Calculated properties

Compound & Symmetry & System & Method & Remark & Result & experimental value \\
\hline
TiAlScBeO$_6$ & Pna2$_1$ & - & r2SCAN & - & G 112 GPa; E 286 GPa & - \\
Ta4InSnB4 & P-6m2 & - & r2SCAN & - & formation energy per atom -0.49 eV atom⁻¹ & - \\
ScCu3Al2 & P63/mmc & - & r2SCAN & - & G 68 GPa; E 172 GPa & - \\
ordered RuGa$_{0.5}$Al$_{0.5}$ & Fm-3m & - & r2SCAN+rVV10 & - & volume per atom 13.3 Å^3/atom & - \\
SnZnCs$_2$Te$_4$ & I-42m & temperature: 300, mass of: Cs, mass: 204.4 & Boltzmann equation in r2SCAN+rVV10, with Cs's mass set to 204.4 & - & r2SCAN Boltzmann-transport lattice thermal conductivity κ$_{lat}$ at room temperature, averaged over x, y and z, with the mass of one element artificially changed 1.07 W m-1 K-1; maximum directional κ$_L$ at room temperature from the r2SCAN phonon Boltzmann transport equation with one element's mass modified 1.84 W m-1 K-1; smallest principal component of the lattice thermal conductivity tensor at room temperature from the Boltzmann transport equation with r²SCAN and a modified mass for one element 0.69 W m-1 K-1; κ$_{lat}$ anisotropy ratio (max/min) at room temperature from the r2SCAN phonon BTE with mass substitution on a single element 2.68; orientationally averaged lattice thermal conductivity κ$_l$ at room temperature with monoisotopic elements and mass substitution on one species (Peierls–Boltzmann equation, r2SCAN) 1.09 W m-1 K-1; average phonon linewidth-to-frequency ratio at room temperature from the r2SCAN Boltzmann transport equation with the mass of one element modified 2.59 % & - \\
HfGeTe & P4/nmm & - & r2SCAN+D4 & - & ρ$_{calc}$ 9.03 g cm⁻³; energy relative to competing phases -30 meV per atom; DOS at the Fermi level 0.20 per eV per atom & density 9.88 g/cm³ (tetragonal, X-ray density) \\
(02-21)-oriented Mo$_3$ZnO$_7$ surface & R3 & - & r2SCAN & may be polar & E$_{surf}$ 1.43 J/m2 & - \\
MnLa$_2$BaO$_5$ & I4/mcm & - & r2SCAN+U & - & maximum local moment m$_{max}$ 3.88 Bohr magnetons; J$_s$ 0.00 T; energy by which FM order is favored over the best competing order -12 meV per magnetic atom & - \\
BeRh$_4$Si$_2$ & Pnma & - & r2SCAN & - & upshift of the highest-wavenumber Raman line at 1% compressive linear strain 23.4 1/cm & - \\
(001)-oriented Pb$_3$LaO surface & P4/nmm & - & r2SCAN & - & WF 3.70 eV & - \\
ZrMg$_2$S$_3$ & P-3m1 & - & r2SCAN+rVV10 & - & lowest plasma energy E$_p$ over electric-field directions 0.91 eV; principal plasma energy ratio ħω_p,mid/ħω_p,max 1; flat-surface solar absorptance 58 %; visible light transmittance of a film 10 nm thick 83 %; plasmonic quality factor −ε$_1$/ε$_2$ at 1550 nm 1.87; spectral reflectance at 1550 nm 65 % & - \\
SiP4Se2 & P-1 & - & r2SCAN+rVV10 & - & magnetic moment per atom 0.00 μB per atom & - \\
La$_3$CCl$_3$ & I4$_1$32 & - & r2SCAN & - & ρ$_{calc}$ 4.83 g cm⁻³; energy relative to competing phases 5 meV per atom; cohesion energy 5.14 eV atom⁻¹; DOS at the Fermi level 0.31 per eV per atom & - \\
PdSr$_2$O$_3$ & Immm & - & r2SCAN with independent particles and HSE06's gap, at long wavelengths & - & zero-frequency birefringence at the independent-particle level 0.196; long-wavelength refractive index (IPA) 2.14 & - \\
SrCuGa3 & I4mm & spin-orbit: if heavy & r2SCAN & - & ρ(300 K) for 8 nm × 8 nm wire (r2SCAN, SOC-corrected where applicable) 24.2 uOhm cm & - \\
Ti$_2$MgN$_3$ & Immm & spin-orbit: if heavy & r2SCAN & - & r2SCAN electron-phonon resistivity at room temperature in the lowest-resistivity direction, including any SOC correction 22.86 uOhm cm; resistivity anisotropy ρ$_{max}$/ρ$_{min}$ (r2SCAN, with any spin-orbit correction) 1.57; phonon-limited resistivity at 77 K from the Ziman formula (r2SCAN, including any spin-orbit correction) 1.41 uOhm cm; temperature coefficient of resistivity (TCR) due to electron-phonon scattering at room temperature 0.473 % per K; Drude relaxation time at room temperature (r2SCAN, with any spin-orbit correction) 8.9 fs; ω$_p$ (r2SCAN + SOC correction, if any) 4.57 eV & - \\